First-principles data

When SbCl5 (space group P63/mmc) is calculated with r2SCAN+D4, the mean electron mass is 0.46 m_e.

When Y4S3O4 (space group Amm2) (at 3 GPa) is calculated with vdW-DF-cx, the mean electron mass is 0.37 m_e.

We ran DFT-r2SCAN on Ba4NiTaO8 (space group Cmmm) and found that its mean electron mass is 1.03 m_e.

We ran DFT-PBEsol on CdAl<sub>2</sub>O<sub>4</sub> (space group P2<sub>1</sub>/m) (-1% isotropic strain within the (001) plane) and found that its mean electron mass is 0.34 m_e.

We ran PBEsol+SOC on CuPt-ordered Ga2PAs (space group R3m) (at 0.5 GPa) and found that its mean electron mass is 0.09 m_e.

We ran GLLB-SC on C6H6N2O4S (space group Cc) (remark: doubtful) and found that its mean electron mass is 7.40 m_e.

When Cs<sub>2</sub>NaSbBr<sub>6</sub> (space group Fm-3m) is calculated with WC, the mean electron mass is 0.40 m_e.

When BiIrF6 (space group R-3) is calculated with DFT (LDA), the mean electron mass is 0.95 m_e.

We ran r2SCAN-L on Mg<sub>3</sub>ZnPb<sub>2</sub>S<sub>4</sub>Se<sub>2</sub> (space group P1) and found that its mean electron mass is 0.63 m_e.

When C<sub>2</sub>H<sub>6</sub>N<sub>4</sub>Se<sub>2</sub> (space group P2<sub>1</sub>/c) is calculated with r2SCAN+D3(BJ), the mean electron mass is 3.67 m_e.

When Pb<sub>3</sub>Zn<sub>2</sub>S<sub>5</sub> (space group I-4m2) is calculated with DFT-PBEsol, the mean electron mass is 0.97 m_e.

When Cs<sub>2</sub>NaSbO<sub>4</sub> (space group I-4) is calculated with DFT-r2SCAN, the mean electron mass is 0.46 m_e.

We ran rMGGAC on Al2PoTe2 (space group Imm2) and found that its mean electron mass is 0.39 m_e.

When C<sub>8</sub>H<sub>6</sub>I<sub>4</sub> (space group P-1) (at a pressure of 6 GPa) is calculated with TASK, the mean electron mass is 1.43 m_e.

When CdAuF5 (space group P-1) is calculated with DFT-r2SCAN (remark: doubtful), the mean electron mass is 4.20 m_e.

We ran DFT-PBEsol on La2FeAlO6 (space group C2/m) (remark: doubtful) and found that its mean electron mass is 1.97 m_e.

When Y<sub>4</sub>Ag<sub>4</sub>Se<sub>3</sub>STe<sub>4</sub> (space group Pm) (sheared by +5.4% between the [001] and [010] axes) is calculated with DFT-HSE06 (remark: doubtful), the mean electron mass is 0.55 m_e.

We ran r2SCAN+D3(BJ) on C<sub>14</sub>H<sub>8</sub>S<sub>2</sub> (space group P2<sub>1</sub>/c) and found that its mean electron mass is 2.18 m_e.

We ran DFT-HSE06 on Sr<sub>3</sub>WO<sub>6</sub> (space group C2/m) (+1% isotropic strain within the (010) plane) and found that its mean electron mass is 0.92 m_e.

When C<sub>6</sub>H<sub>16</sub>O<sub>14</sub> (space group P-1) is calculated with rVV10, the mean electron mass is 0.67 m_e.

We ran DFT-r2SCAN on BaZrPbO<sub>5</sub> (space group C2/c) (-1% isotropic strain within the (100) plane) and found that its mean electron mass is 0.40 m_e.

When NaAlS<sub>2</sub> (space group R-3m) is calculated with WC, the mean electron mass is 0.22 m_e.

We ran DFT-r2SCAN on Sr<sub>4</sub>Sn<sub>3</sub>O<sub>10</sub> (space group I4/mmm) (+2.4% isotropic strain within the (100) plane) and found that its mean electron mass is 0.30 m_e.

We ran OFR2 on spinel CdGa<sub>2</sub>O<sub>4</sub> (at a pressure of 4 GPa) and found that its mean electron mass is 0.21 m_e.

When SrCa<sub>3</sub>SiGe (space group Cm) is calculated with DFT-r2SCAN, the mean electron mass is 0.25 m_e.

When C<sub>14</sub>H<sub>8</sub>N<sub>2</sub> (space group P2<sub>1</sub>) is calculated with rVV10 (remark: doubtful: this method may have relaxed the cell to another structure than the given one), the mean electron mass is 2.25 m_e.

We ran WC on Rb<sub>4</sub>NaLiB<sub>2</sub>P<sub>4</sub> (space group Cm) and found that its mean electron mass is 0.62 m_e.

We ran DFT-r2SCAN on ScNaSnS<sub>4</sub> (space group Imma) and found that its mean electron mass is 0.26 m_e.

When C<sub>12</sub>H<sub>4</sub>Cl<sub>4</sub>S<sub>4</sub> (space group P2<sub>1</sub>/c) (at a pressure of 3 GPa) is calculated with rVV10 (remark: doubtful), the mean electron mass is 8.77 m_e.

We ran DFT-HSE06 on Mg4CdHgS6 (space group P2/m) and found that its mean electron mass is 0.29 m_e.

When ilmenite-type ZnTiO3 (space group R-3) (+1% biaxial strain in the (0001) plane) is calculated with mBJ (remark: doubtful), the mean electron mass is 3.19 m_e.

We ran SG4 on Pd<sub>2</sub>PtCd<sub>2</sub>S<sub>8</sub> (space group C2/m) (remark: doubtful) and found that its mean electron mass is 0.61 m_e.